Simulation summary

crystal, system, theory, remark, "Fermi level, counted upwards from the conduction band minimum, at which the ion takes two electrons and parts into a neutral O vacancy and a distant ion (charge +1) [eV]"
substitutional F on the O site in amorphous In-Ga-O (In:Ga = 1:2), at an O site with original Ga–O bonds of 1.89 and 2.10 Å and In–O bonds of 2.21 and 2.24 Å, HSE06 (relaxed in HSE06), a learned potential made the glass; not checked against measurements; one site in one model; may include the glass's own relaxation, 0.47
substitutional Cl on the O site in amorphous Ga-Zn-O (Ga:Zn = 2:1), "site-averaged (n = 3), host O bonded to 2 Ga and 1 Zn before substitution", hybrid DFT (HSE06), a learned potential made the glass; not checked against measurements, 0.04